First-principles data

According to MACE-MPA-0+D3(BJ) (machine-learned potential), chalcopyrite CdSnAs2 (I-42d) has a lowest optical phonon at the zone centre (negative if imaginary) of 24.36 cm⁻¹.
According to mBEEF, CsKRbLaI6 (No. 146) has a calculated band gap of 3.38 eV.
According to PET-MAD-S 1.6 (machine-learned potential), NaSnCl3 (R3c) has an elastic constant C44 of 5.69 GPa, a highest zone-centre vibration of the computed cell of 266.1 cm⁻¹, a Poisson's ratio (Hill average) of 0.253, a longitudinal speed of sound in a polycrystal of 2.355 km/s, a transverse speed of sound in a polycrystal of 1.354 km/s and an elastic Debye temperature of 143.6 K.
According to r²SCAN, full-Heusler Co2MnGa has a density of states within about 0.2 eV of the Fermi level of 0.681 states/eV per atom, a mean Fermi velocity of 2.324 10⁵ m/s, a spin polarisation near the Fermi level of 13.53 % and a largest spin moment on one atom of 3.007 μB. Experiment gives it an ordered moment of 3 μB (L21, for Mn).
At the r²SCAN level, ScAlN2 (P4/mmm) (+1.2% biaxial strain in the (001) plane) shows an energy relative to the unstrained cell of 3.773 meV/atom and a mean in-plane stress, positive in tension of 5.139 GPa.
According to PBEsol, SrMgHfPt2 (No. 119) (remark: without LO-TO splitting) has a top optical phonon of 297 cm⁻¹.
At the Stillinger-Weber (force field) level, ordered Cd0.8Hg0.2S0.8Te0.2 (No. 44) (under biaxial strain of +2% in the (001) plane, other dimensions fixed) shows a lowest optical phonon at the zone centre (negative if imaginary) of 49.93 cm⁻¹.
At the r2SCAN+D4 level, RbK4CuO2Se (No. 123) shows a mean electron mass of 0.72 electron masses.
According to r²SCAN, TaZr2TiN2 (Amm2) has a volume of 14.4 Å³ per atom.
According to r²SCAN, Y3InO6 (No. 146) has an energy of formation of -3.32 eV per atom.
According to PET-OMAD-S (machine-learned potential), Y2GaSb4 (P-4m2) has a shear modulus (Hill average) of 29.21 GPa, a Young's modulus (Hill average) of 74.96 GPa, an elastic constant C11 of 102.9 GPa, an elastic constant C12 of 53.74 GPa, an elastic constant C13 of 44.36 GPa and an elastic constant C33 of 58.16 GPa.
At the AM05 level, Mn3CrRu4 (No. 229) shows an energy of formation of 0.13 eV per atom.
According to r2SCAN-L, WC-type ZrSe has a volume of 20.2 Å³ per atom.
At the MACE-MPA-0+D3(BJ) (machine-learned potential) level, Cs2PbZn2Se4 (No. 12) shows a bulk modulus of 28 GPa.
According to r²SCAN, MgHgZn3S3Te2 (Cm) has a hole mass (harmonic mean over directions) of 0.419 m_e.
According to HSE06, MgAg2Sn (No. 123) (remark: doubtful) has a mean Fermi velocity of 12.24 10⁵ m/s.